DFT results

compound	space group	case	method	result
Fe<sub>3</sub>Co<sub>4</sub>NiB<sub>4</sub>	Cm	Mn<sub>Fe</sub> defect (next to 4 B, 5 Co, 3 Fe and 3 Ni), 1 in every 9 substituted	r²SCAN+rVV10	density of states within about 0.4 eV of the Fermi energy 0.498 states/eV per atom; DOS spin polarization near E<sub>F</sub> -49.75 %; total spin magnetic moment of the cell 39.53 Bohr magnetons; maximum atom-resolved spin moment 2.993 Bohr magnetons
Sc<sub>2</sub>FePt	P4/mmm	(110) facet, 4.5 Å thin film	r2SCAN	work function 3.15 eV